First-principles data

Task: estimate the rev-vdW-DF2 result for substitutional Mg at the Ti site 0.4 Å below the Si/Ti-terminated TiSi(210) surface (unit-cell axes b < c < a).
Answer: height of Mg above the clean surface's top atoms -0.10 Å, displacement of Mg from the lattice site 0.33 Å, distance from Mg to the nearest Si 2.61 Å, Bader charge of Mg 1.46 e and largest displacement of a host atom 0.10 Å